With B3LYP-D4/C-PCM, we obtain for Si–N bond rupture upon H3PO4 attack on the silicon nitride model compound SiF3-NHSiH3 in aqueous media (4 extra explicit H2O, [etchant] = 1 M, associative pathway) (remark: this method missed its lab check; another path, with a much lower barrier, may be taken instead; ωB97M-V's Si-N barriers are far below those from measured etch rates) a free energy rise between the two structures that determine the ωB97M-V barrier (25 °C) of 48.6 kJ mol⁻¹.
Calculations on Nb in place of one Al atom in the top plane of the Al-terminated θ-CuAl2(001) surface (Nb relaxes off the site) with rev-vdW-DF2 yield a h_Nb above the clean-surface top atomic plane of -0.16 angstrom, a displacement Δr of Nb from its nominal lattice site of 0.96 angstrom, a Nb–Al nearest-neighbour distance of 2.64 angstrom, a Nb–Cu nearest-neighbour distance of 2.83 angstrom, a QTAIM charge of Nb of -0.24 e and a max. host atom displacement of 1.06 angstrom.
With LAK ΔSCF on r²SCAN geometries, we obtain for an O atom (of a hydroxyl; neighbours Ga at 1.85 Å (which has 4 O), Zn at 2.12 Å (4 O); H at 0.982 Å; 0.98 Å from the defect) at interstitial H (charge +1; as a hydroxyl; nearest metals Ga at 2.3 Å, Zn at 2.4 Å, Zn at 2.8 Å, Ga at 3.0 Å and Ga at 3.3 Å) in a-Ga-Zn-O (cation ratio Ga:Zn = 5:1) (remark: a learned potential made the glass; without the cell's charged background, about 0.2 eV higher per unit of positive charge) an O 1s core-level binding energy shift relative to the O average in the defect-free film of 1.23 eV.
With rev-vdW-DF2, we obtain for the band of the C-C stretch of CH bonded to two C and Mo (mixed with the C-C stretch of CH bonded to two C and two Mo; bend of CH bonded to two C and two Mo; one mode per cell) at the reacting site after the step RuCp2 → Ru(C5H5)* + C5H5* on bare Mo(110) (1.1 nm² cell) (remark: such values missed their lab check in r2SCAN+rVV10; the product may have lower forms) a wave number (harmonic) of 973 cm-1.